Computed values

Task: estimate the hybrid DFT (HSE06) result for Be on Al's site in α-Al2O3 (R-3c) (charge +1, spin 1, about C1 symmetry, nucleus: O with 4 Al at 1.88 to 2.02 Å, 2.45 Å from the atom with the most spin).
Answer: principal component of A(¹⁷O) with the smallest absolute value 1.19 MHz, ¹⁷O HFC principal value A_ii (second largest in magnitude) 1.37 MHz, largest-magnitude principal value of the ¹⁷O hyperfine tensor -37.2 MHz and core contribution to the ¹⁷O Fermi contact term 10.7 MHz

Task: estimate the hybrid DFT (HSE06) result for La replacing Hf paired with Ta replacing Hf in polar orthorhombic hafnium dioxide (Pca21) (charge -3, spin 1/2, about C1 symmetry, nucleus: O with 2 Hf at 2.03 to 2.09 Å and 1 Ta at 2.09 Å, 2.09 Å from the atom with the most spin) (remark: the electron may be partly the host's own).
Answer: principal component of A(¹⁷O) with the smallest absolute value 2.82 MHz, ¹⁷O HFC principal value A_ii (second largest in magnitude) 3.91 MHz, largest-magnitude principal value of the ¹⁷O hyperfine tensor -8.48 MHz and core contribution to the ¹⁷O Fermi contact term 1.92 MHz

Q: What does hybrid DFT (HSE06) give for Hf replacing Si paired with Hf replacing Si in α-quartz silicon dioxide (P3221) (charge -1, spin 1/2, about C1 symmetry, nucleus: O with 1 Si at 1.59 Å and 1 Hf at 1.95 Å, 1.95 Å from the atom with the most spin)?
A: The principal component of A(¹⁷O) with the smallest absolute value is -15.8 MHz, the ¹⁷O HFC principal value A_ii (second largest in magnitude) is -16.1 MHz, the largest-magnitude principal value of the ¹⁷O hyperfine tensor is -21.5 MHz and the core contribution to the ¹⁷O Fermi contact term is 0.83 MHz.

Q: What does hybrid DFT (HSE06) give for Ga replacing Zr paired with La replacing Zr in monoclinic zirconium oxide (charge -1, spin 1/2, about C1 symmetry, nucleus: O with 3 Zr at 2.06 to 2.14 Å, 2.71 Å from the atom with the most spin) (remark: this charge is never the stable one)?
A: The principal component of A(¹⁷O) with the smallest absolute value is -1.32 MHz, the ¹⁷O HFC principal value A_ii (second largest in magnitude) is -1.45 MHz, the largest-magnitude principal value of the ¹⁷O hyperfine tensor is -11.4 MHz and the core contribution to the ¹⁷O Fermi contact term is 2.63 MHz.

Task: estimate the hybrid DFT (HSE06) result for Al replacing Zr paired with La replacing Zr in hafnium zirconate (Pc) (polar orthorhombic phase, Hf and Zr in alternate (001) planes, charge -1, spin 1/2, about C1 symmetry, nucleus: O with 2 Zr at 2.06 to 2.15 Å and 1 Hf at 2.13 Å, 2.65 Å from the atom with the most spin) (remark: this charge is never the stable one).
Answer: principal component of A(¹⁷O) with the smallest absolute value -0.26 MHz, ¹⁷O HFC principal value A_ii (second largest in magnitude) -0.41 MHz, largest-magnitude principal value of the ¹⁷O hyperfine tensor -16.4 MHz and core contribution to the ¹⁷O Fermi contact term 4.41 MHz